Calculated properties

compound; symmetry; case; functional; remark; result
orthorhombic BVO; -; Cl incorporated on the O sublattice, site 8d at 0.15 0.31 0.04; r2SCAN with HSE06 band edges; -; "ε(+1/0) − E_v 2.56 eV; E_c − ε(+1/0) 1.17 eV"
DyMoO₄Cl; C2/m, #12; N incorporated on the O sublattice, site 8j at 0.2 0.31 0.15; r2SCAN with HSE06 band edges; 4f levels left out; "ε(0/-1) − E_v 1.54 eV; E_c − ε(0/-1) 2.26 eV"